First-principles data

PET-MAD-S 1.6 (machine-learned potential) gives Ga₃As₂Bi [Cm] a VRH shear modulus G of 34.86 GPa, a Hill-averaged Young's modulus of 86.20 GPa and a Poisson's ratio (Hill) of 0.236.

SevenNet-l3i5+D3(BJ) (machine-learned potential) predicts that InAl₂GaAs₃Sb [Cm] has a V/N of 25.9 A^3/atom.

HSE06@PBE gives GeSiN₂O [P2₁] a calculated largest gap near EF of 5.372 eV and a calculated energy gap between occupied and unoccupied states of 5.372 eV.

HSE06@PBE gives a Cl-for-Br substitution in CsK₃Br₄ [Im3̄m] (1 out of 16) a calculated largest gap near EF of 4.943 eV and a calculated energy gap between occupied and unoccupied states of 4.943 eV.

DFT-r2SCAN predicts that a neutral vacant Ge site (site 1 of 9) in Ge₉Si [Cm] (cell size N_atoms = 30) has an average outward displacement of the defect's nearest neighbors of -0.323 Å and a maximum host-atom displacement of 0.435 Å.

DFT-PBEsol predicts that SnSiO₄ [P2₁] has a unit cell dimension a of 7.505 Å, a b of 7.481 Å, a lattice constant c of 7.509 Å and a lattice angle β of the conventional cell of 90.07 deg.

DFT-PBEsol predicts that a Si-for-Ge substitution in TiRuGe [P4/nmm] (1 out of 8) has a D(E) averaged from about 0.4 eV below to about 0.4 eV above EF of 0.568 states/eV per atom.

DFT-PBEsol gives a neutral Si-on-C antisite (next to 3 Mo and 1 Si) in MoSi2C3 [P3m1] (24-atom cell) a D(E) averaged from about 0.4 eV below to about 0.4 eV above EF of 0.340 states/eV per atom.

vdW-DF predicts that ScInSi₂O₇ [C2] (remark: doubtful: it includes the strain energy of another functional's geometry) has a formation energy per atom of -2.74 eV per atom.

r²SCAN+D3(BJ) gives a sheet of Ga₂TeSe [P6₃mc] (4 monolayers) (remark: doubtful) a harmonic mean of the directional hole effective masses of 2.217 m_0.

DFT (LDA) predicts that Ba₂SrTi₃O₉ [Cmmm] (remark: doubtful: it includes the strain energy of another functional's geometry) has a formation energy per atom of -3.49 eV per atom.

rVV10 gives PbSnO₂ [Pmm2] a unit cell dimension a of 3.978 Å, a b of 11.95 Å and a lattice constant c of 4.989 Å.